Calculated properties

[SevenNet-l3i5 (machine-learned potential)] YSc2InN4 (Imma, no. 74), (110) surface plane, 11.5 Å film: E_surf = 0.86 J m⁻²
[DFT-LDA] Ag3Cu2Al3 (R3m, no. 160), (11-20) surface plane, 4.2 Å film (remark: doubtful): N(E) within ~0.2 eV of E_F = 0.400 states/eV per atom
[HSE06 hybrid DFT] Ta5Nb2Ni6 (R-3m, no. 166), (10-11) surface plane, 4.2 Å film: N(E) within ~0.2 eV of E_F = 0.701 states/eV per atom
[r2SCAN meta-GGA] Ti2WRh (P4/mmm, no. 123): a-axis length = 3.109 Å, c = 6.312 Å, density ρ = 10.41 g/cc, mean nearest-neighbour distance = 2.706 Å, shortest interatomic contact = 2.706 Å
[r2SCAN+D3(BJ)] Hf2ZrS2Se4 (P-3m1), Ta substituting for Zr, 1 in 4 (remark: doubtful): calculated max. energy gap near E_F = 0.261 eV
[HSE06 hybrid DFT] Cd2Zn6S5Se3 (P3m1, no. 156), neutral S-site vacancy (site 3 of 5), 48-atom cell: calculated max. energy gap near E_F = 1.793 eV, calculated electronic gap between occupied and empty levels = 1.793 eV
[BEEF-vdW] HfZr3TiN5 (I4mm, no. 107), S substituting for N (next to 4 Hf and 2 Zr), 1 in 25: substitution energy = 2.51 eV
[HISS+SOC] Ca3W2N6 (I4/mmm, no. 139), (101) surface plane, 7.6 Å film (remark: doubtful: this k-mesh is coarse for a metal): IP = 5.06 eV
[PET-OMAD-S (machine-learned potential)] B-V2O5 (C2/c), Pb substituting for V, 1 in 8: substitution energy = 6.98 eV
[PBEsol+DMFT] MnRuNiGa (F-43m, no. 216): maximum long-time d-shell magnetic moment in the paramagnetic phase = 3.442 μ_B, maximum instantaneous local moment of a d shell = 3.632 μ_B
[PET-OMAD-S (machine-learned potential)] LiCu6Al (Amm2): atomic volume = 11.7 Å^3/atom
[rev-vdW-DF2] In3AlP2As2 (Amm2, no. 38), Ga substituting for In (site 2 of 2), 1 in 12 (remark: doubtful: it includes the strain energy of another functional's geometry): substitution energy = -0.38 eV
[DFT (PBEsol)] YPdAuIn (F-43m): atomic volume = 19.6 Å^3/atom
[DFT-LDA] zeta-Cu10Sn3 (P63/m, no. 176): N(E) within ~0.4 eV of E_F = 0.225 states/eV per atom
[mBEEF] InAl3B2P6 (P3m1, no. 156), neutral P-site vacancy (site 6 of 6), 36-atom cell, from the pure elements (remark: doubtful: it includes the strain energy of another functional's geometry): formation enthalpy = 0.73 eV
[r2SCAN meta-GGA] NaTlO2 (I41/amd): enthalpy of formation = -1.20 eV/atom